Calculated properties

PbZn4Se5 [I4/mmm] | DFT (r2SCAN) | average DOS within approximately ±0.2 eV of the Fermi level: 0.133 states/eV per atom
Sc5GaN6 [C2/m], +3% biaxial strain in the (001) plane, other dimensions held | hybrid DFT (HSE06) | calculated energy band gap: 1.43 eV
Y2Ni3MnGe4 [P-4m2], -0.8% biaxial strain in the (001) plane | PBEsol+DMFT | largest persistent d-electron local moment in the paramagnet: 2.918 μ_B | largest equal-time local magnetic moment of any d shell: 3.243 μ_B
palmierite-type strontium orthovanadate, +2% (10-10) biaxial strain, out-of-plane dimension fixed | N12 | calculated energy band gap: 3.53 eV [measured: unstrained Sr3V2O8 (rhombohedral, R-3m): optical gap = 3.85 eV (fundamental absorption boundary, optical absorption)]
InAuNi2 [P4_2/mmc] | MGGAC | calculated energy band gap: 0.00 eV
SnCd2S3 [C2/m], C2/m ordering | DFT-PBEsol | v_t (polycrystal): 2.288 km s⁻¹ | θ_D from elastic constants: 276.6 K
Al5Cu3NiCo [Cm] | DFT (r2SCAN) | cell volume per atom: 13.1 Å3/atom
NiCoGe2Si2 [R3m], +3% biaxial strain parallel to (0001) | hybrid DFT (HSE06) | average DOS within approximately ±0.2 eV of the Fermi level: 0.165 states/eV per atom
FeC6Si2N6 [P-3m1] | rev-vdW-DF2 | cell volume per atom: 15.4 Å3/atom
aluminum arsenate [C222_1] | HSEsol | calculated energy band gap: 6.13 eV
Hf2Ti3Cr2N7 [R3m] | DFT (LDA) | net spin moment: 0.30 μB/atom
GaZr4Si [I422], P = 6 GPa | hybrid DFT (HSE06) | average DOS within approximately ±0.2 eV of the Fermi level: 0.577 states/eV per atom
Nb2HfP [Cmcm], P = 20 GPa | DFT (r2SCAN) | average DOS within approximately ±0.2 eV of the Fermi level: 0.416 states/eV per atom
Al5PBi2Sb2 [I-4m2] | DFT-PBEsol | electron effective mass m*: 0.05 mₑ
AlNi2Ba2 [Immm], with the lattice vectors of Ca2Ni2Al | DFT (r2SCAN) | average nearest-neighbor distance: 2.645 angstrom | mean Ba-site bond distance (CN = 15): 3.272 angstrom
Ni2Pd2CoFe5 [P4/mmm], +2% (001) biaxial strain, out-of-plane dimension fixed | HISS | net spin moment: 2.04 μB/atom